DFT results

Q: What does HSE give for interstitial H near the interface of Al2O3 on cation-terminated In0.5Ga0.5As(001) (7.3 Å into the In0.5Ga0.5As from interface 1, the upper cation-terminated (001) face of In0.5Ga0.5As against Al2O3, bonded to 1 As at charge +1, bonded to 1 Ga at charge -1) (remark: one site in one model; one charge is only metastable; this method missed its lab check; includes rebonding)?
A: The vertical transition level relative to the valence band maximum of In0.5Ga0.5As, q = 0 → +1 is 0.69 eV, the energy gained by relaxing the defect in charge state +1 from the geometry of charge state 0 is 0.39 eV and the 1D configuration coordinate offset ΔQ, charge states +1/0 is 3.3 amu^½ Å.